| compound | space group | system | functional | remark | A_iso(²⁹Si) [MHz] | anisotropic part b of the silicon-29 hyperfine interaction (where A∥ = a + 2b) [MHz] |
|---|---|---|---|---|---|---|
| diamond cubic Si | Fd-3m | interstitial Rh, charge 0, spin 1/2, about C2v symmetry, nucleus: Si with 4 Si at 2.35 to 2.36 Å, 4.44 Å from the atom with the most spin, mean of 4 alike | r2SCAN on HSE06 geometries | sensitive to the k-mesh; the isotropic part lacks core polarization | -12.8 | -1.95 |
| beta-Si3N4 | P6_3/m | Al_Si, charge 0, spin 1/2, about Cs symmetry, nucleus: Si with 4 N at 1.73 to 1.74 Å, 3.36 Å from the atom with the most spin, mean of 4 alike | HSE06 | the isotropic part lacks core polarization | 4.87 | -0.48 |
| zinc-blende SiC | - | N_i, 3C polytype, charge +2, spin 1/2, about C2v symmetry, nucleus: Si with 4 C at 1.86 to 1.89 Å, 5.3 Å from the atom with the most spin, mean of 4 alike | DD-PBE0 on HSE06 geometries | the isotropic part lacks core polarization | -5.97 | -1.08 |
| sinoite (Si2N2O) | - | Cu_Si, charge -1, spin 1, about C1 symmetry, nucleus: Si with 1 O at 1.63 Å and 3 N at 1.69 to 1.74 Å, 3.14 Å from the atom with the most spin | HSE06 | the isotropic part lacks core polarization | 6.47 | -0.67 |
| α-quartz SiO2 | - | Au_i, charge +2, spin 1/2, about C2 symmetry, nucleus: Si with 4 O at 1.57 to 1.70 Å, 2.88 Å from the atom with the most spin, mean of 2 alike | DD-PBE0 on HSE06 geometries | the isotropic part lacks core polarization | 5.32 | 0.33 |